Crystal  Space group  Method  Result
orthorhombic NiHf4N2  Cmcm, No. 63  r²SCAN  unscreened free-electron (Drude) plasma energy 3.39 eV; lowest bare plasma energy over all polarisations 2.29 eV; lowest plasmon energy 18.70 eV; solar absorptance at zero transmittance 49 %; fraction of daylight transmitted by a 10-nm-thick film 34 %; hyperbolic spectral bandwidth Δ(ħω) 0.00 eV
tetragonal Mo2NbHf  P4/mmm, No. 123  r²SCAN  unscreened free-electron (Drude) plasma energy 7.22 eV; lowest bare plasma energy over all polarisations 7.10 eV; lowest plasmon energy 12.58 eV; quasi-static Q_LSPR (−ε1/ε2) at 633 nm 0.34; solar absorptance at zero transmittance 32 %; fraction of daylight transmitted by a 10-nm-thick film 28 %
tetragonal FeCaSi3  I4mm, No. 107  r²SCAN  unscreened free-electron (Drude) plasma energy 2.53 eV; lowest plasmon energy 16.86 eV; quasi-static Q_LSPR (−ε1/ε2) at 633 nm 0.13; solar absorptance at zero transmittance 42 %; fraction of daylight transmitted by a 10-nm-thick film 27 %; mean interband ε″ (800–2500 nm) 47
HfTa2Pd9  I4/mmm  r²SCAN  unscreened free-electron (Drude) plasma energy 4.22 eV; lowest bare plasma energy over all polarisations 3.18 eV; lowest plasmon energy 9.93 eV; solar absorptance at zero transmittance 48 %; fraction of daylight transmitted by a 10-nm-thick film 17 %; hyperbolic spectral bandwidth Δ(ħω) 0.00 eV
rhombohedral Cu15Rh2Y2  R-3m, No. 166  r²SCAN  unscreened free-electron (Drude) plasma energy 3.69 eV; lowest bare plasma energy over all polarisations 3.53 eV; lowest plasmon energy 11.58 eV; quasi-static Q_LSPR (−ε1/ε2) at 633 nm 0.58; solar absorptance at zero transmittance 31 %; fraction of daylight transmitted by a 10-nm-thick film 23 %
tetragonal Rh2CoYC  P4/mmm, No. 123  r²SCAN  unscreened free-electron (Drude) plasma energy 1.76 eV; lowest bare plasma energy over all polarisations 1.62 eV; lowest plasmon energy 11.72 eV; solar absorptance at zero transmittance 48 %; fraction of daylight transmitted by a 10-nm-thick film 22 %; hyperbolic spectral bandwidth Δ(ħω) 0.00 eV
B2 IrLu  Pm-3m, No. 221  r²SCAN  unscreened free-electron (Drude) plasma energy 4.24 eV; lowest plasmon energy 12.21 eV; quasi-static Q_LSPR (−ε1/ε2) at 633 nm 1.1; solar absorptance at zero transmittance 34 %; fraction of daylight transmitted by a 10-nm-thick film 46 %; mean interband ε″ (800–2500 nm) 57
MnCoRhGe  F-43m  r²SCAN  unscreened free-electron (Drude) plasma energy 5.04 eV; lowest plasmon energy 18.96 eV; solar absorptance at zero transmittance 50 %; fraction of daylight transmitted by a 10-nm-thick film 23 %; mean interband ε″ (800–2500 nm) 8.5
Ir2GeSi  P21/m  r²SCAN  unscreened free-electron (Drude) plasma energy 4.50 eV; lowest bare plasma energy over all polarisations 2.66 eV; lowest plasmon energy 21.71 eV; solar absorptance at zero transmittance 53 %; fraction of daylight transmitted by a 10-nm-thick film 35 %; hyperbolic spectral bandwidth Δ(ħω) 0.36 eV
orthorhombic GaIr5Nb4  Pmmm, No. 47  r²SCAN  unscreened free-electron (Drude) plasma energy 5.79 eV; lowest bare plasma energy over all polarisations 3.65 eV; lowest plasmon energy 13.53 eV; solar absorptance at zero transmittance 37 %; fraction of daylight transmitted by a 10-nm-thick film 14 %; hyperbolic spectral bandwidth Δ(ħω) 0.00 eV
orthorhombic Al3Au2Ba3  Cmcm, No. 63  r²SCAN  unscreened free-electron (Drude) plasma energy 2.78 eV; lowest bare plasma energy over all polarisations 2.30 eV; lowest plasmon energy 9.22 eV; quasi-static Q_LSPR (−ε1/ε2) at 633 nm 0.05; solar absorptance at zero transmittance 46 %; fraction of daylight transmitted by a 10-nm-thick film 38 %
MnFe2Co  I4/mmm  r²SCAN  unscreened free-electron (Drude) plasma energy 4.76 eV; lowest bare plasma energy over all polarisations 4.49 eV; lowest plasmon energy 11.20 eV; solar absorptance at zero transmittance 41 %; fraction of daylight transmitted by a 10-nm-thick film 14 %; hyperbolic spectral bandwidth Δ(ħω) 0.00 eV
orthorhombic ZnNb4  Fmmm, No. 69  r²SCAN  unscreened free-electron (Drude) plasma energy 6.22 eV; lowest bare plasma energy over all polarisations 4.71 eV; lowest plasmon energy 19.92 eV; quasi-static Q_LSPR (−ε1/ε2) at 633 nm 0.36; solar absorptance at zero transmittance 32 %; fraction of daylight transmitted by a 10-nm-thick film 22 %
orthorhombic PtIr2W  Ama2, No. 40  r²SCAN  unscreened free-electron (Drude) plasma energy 3.34 eV; lowest bare plasma energy over all polarisations 2.87 eV; solar absorptance at zero transmittance 39 %; fraction of daylight transmitted by a 10-nm-thick film 12 %; hyperbolic spectral bandwidth Δ(ħω) 0.00 eV; mean interband ε″ (800–2500 nm) 50
tetragonal CuIr3Y2P4  P-4m2, No. 115  r²SCAN  unscreened free-electron (Drude) plasma energy 4.15 eV; lowest bare plasma energy over all polarisations 2.64 eV; lowest plasmon energy 20.21 eV; solar absorptance at zero transmittance 48 %; fraction of daylight transmitted by a 10-nm-thick film 41 %; hyperbolic spectral bandwidth Δ(ħω) 0.00 eV
tetragonal Pb8Te  I4/mmm, No. 139  r²SCAN  unscreened free-electron (Drude) plasma energy 6.27 eV; lowest bare plasma energy over all polarisations 6.20 eV; lowest plasmon energy 13.07 eV; quasi-static Q_LSPR (−ε1/ε2) at 633 nm 0.59; solar absorptance at zero transmittance 24 %; fraction of daylight transmitted by a 10-nm-thick film 16 %
Ca2IrCu3Sn4  P-4m2  r²SCAN  unscreened free-electron (Drude) plasma energy 5.06 eV; lowest bare plasma energy over all polarisations 2.83 eV; lowest plasmon energy 13.23 eV; quasi-static Q_LSPR (−ε1/ε2) at 633 nm 0.83; solar absorptance at zero transmittance 36 %; fraction of daylight transmitted by a 10-nm-thick film 41 %
orthorhombic Sc4BS3  Cmmm, No. 65  r²SCAN  unscreened free-electron (Drude) plasma energy 3.71 eV; lowest bare plasma energy over all polarisations 3.57 eV; lowest plasmon energy 18.92 eV; solar absorptance at zero transmittance 60 %; fraction of daylight transmitted by a 10-nm-thick film 48 %; hyperbolic spectral bandwidth Δ(ħω) 0.00 eV
orthorhombic PtTa2Ti  Ama2, No. 40  r²SCAN  unscreened free-electron (Drude) plasma energy 3.45 eV; lowest bare plasma energy over all polarisations 3.26 eV; lowest plasmon energy 16.63 eV; quasi-static Q_LSPR (−ε1/ε2) at 633 nm 0.14; solar absorptance at zero transmittance 35 %; fraction of daylight transmitted by a 10-nm-thick film 12 %
rhombohedral BiLa2Se  R-3m, No. 166  r²SCAN+rVV10  unscreened free-electron (Drude) plasma energy 3.43 eV; lowest bare plasma energy over all polarisations 3.38 eV; lowest plasmon energy 1.17 eV; width of the transparent window on the high-energy side of the plasmon 0.00 eV; solar absorptance at zero transmittance 64 %; fraction of daylight transmitted by a 10-nm-thick film 48 %
Ca3ScIn4  P4/mmm  r²SCAN  unscreened free-electron (Drude) plasma energy 4.69 eV; lowest bare plasma energy over all polarisations 3.98 eV; lowest plasmon energy 11.55 eV; quasi-static Q_LSPR (−ε1/ε2) at 633 nm 0.32; solar absorptance at zero transmittance 38 %; fraction of daylight transmitted by a 10-nm-thick film 27 %
monoclinic Ga3Pd2Sr4  C2/m, No. 12  r²SCAN  unscreened free-electron (Drude) plasma energy 2.99 eV; lowest bare plasma energy over all polarisations 2.36 eV; lowest plasmon energy 10.52 eV; quasi-static Q_LSPR (−ε1/ε2) at 633 nm 0.72; solar absorptance at zero transmittance 38 %; fraction of daylight transmitted by a 10-nm-thick film 43 %
tetragonal Cu2Y5Sb  I4/mcm, No. 140  r²SCAN  unscreened free-electron (Drude) plasma energy 2.15 eV; lowest bare plasma energy over all polarisations 2.03 eV; lowest plasmon energy 13.26 eV; quasi-static Q_LSPR (−ε1/ε2) at 633 nm 0.39; solar absorptance at zero transmittance 45 %; fraction of daylight transmitted by a 10-nm-thick film 44 %
orthorhombic Ni4Pa3Si4  Immm, No. 71  r²SCAN  unscreened free-electron (Drude) plasma energy 2.07 eV; lowest bare plasma energy over all polarisations 1.86 eV; lowest plasmon energy 16.85 eV; solar absorptance at zero transmittance 46 %; fraction of daylight transmitted by a 10-nm-thick film 22 %; hyperbolic spectral bandwidth Δ(ħω) 0.00 eV
Nb5In  Cmmm  r²SCAN  unscreened free-electron (Drude) plasma energy 4.27 eV; lowest bare plasma energy over all polarisations 3.78 eV; lowest plasmon energy 19.69 eV; quasi-static Q_LSPR (−ε1/ε2) at 633 nm 0.21; solar absorptance at zero transmittance 37 %; fraction of daylight transmitted by a 10-nm-thick film 19 %
tetragonal GaMgSr  P4/nmm, No. 129  r²SCAN  unscreened free-electron (Drude) plasma energy 3.88 eV; lowest bare plasma energy over all polarisations 1.85 eV; lowest plasmon energy 10.95 eV; quasi-static Q_LSPR (−ε1/ε2) at 633 nm 0.20; solar absorptance at zero transmittance 43 %; fraction of daylight transmitted by a 10-nm-thick film 25 %
orthorhombic Pt3Co3Ti2  Pmmm, No. 47  r²SCAN  unscreened free-electron (Drude) plasma energy 3.36 eV; lowest bare plasma energy over all polarisations 2.66 eV; lowest plasmon energy 11.76 eV; solar absorptance at zero transmittance 39 %; fraction of daylight transmitted by a 10-nm-thick film 8 %; hyperbolic spectral bandwidth Δ(ħω) 0.00 eV
cubic GaMn4Nb  F-43m, No. 216  r²SCAN  unscreened free-electron (Drude) plasma energy 2.49 eV; lowest plasmon energy 16.82 eV; quasi-static Q_LSPR (−ε1/ε2) at 633 nm 0.15; solar absorptance at zero transmittance 37 %; fraction of daylight transmitted by a 10-nm-thick film 15 %; mean interband ε″ (800–2500 nm) 51
rhombohedral Ru4WSc3  R-3m, No. 166  r²SCAN  unscreened free-electron (Drude) plasma energy 4.66 eV; lowest plasmon energy 11.41 eV; solar absorptance at zero transmittance 44 %; fraction of daylight transmitted by a 10-nm-thick film 16 %; hyperbolic spectral bandwidth Δ(ħω) 0.00 eV; mean interband ε″ (800–2500 nm) 21
tetragonal InCu2F8  I422, No. 97  r²SCAN  unscreened free-electron (Drude) plasma energy 1.06 eV; lowest bare plasma energy over all polarisations 0.91 eV; lowest plasmon energy 0.95 eV; width of the transparent window on the high-energy side of the plasmon 1.09 eV; solar absorptance at zero transmittance 90 %; fraction of daylight transmitted by a 10-nm-thick film 92 %
tetragonal TaZr5Ge4  P4/m, No. 83  r²SCAN  unscreened free-electron (Drude) plasma energy 3.50 eV; lowest plasmon energy 17.96 eV; solar absorptance at zero transmittance 49 %; fraction of daylight transmitted by a 10-nm-thick film 27 %; hyperbolic spectral bandwidth Δ(ħω) 0.00 eV; mean interband ε″ (800–2500 nm) 27
cubic SnNi2Mg  Fm-3m, No. 225  r²SCAN  unscreened free-electron (Drude) plasma energy 6.54 eV; lowest plasmon energy 15.17 eV; solar absorptance at zero transmittance 42 %; fraction of daylight transmitted by a 10-nm-thick film 35 %; mean interband ε″ (800–2500 nm) 4.6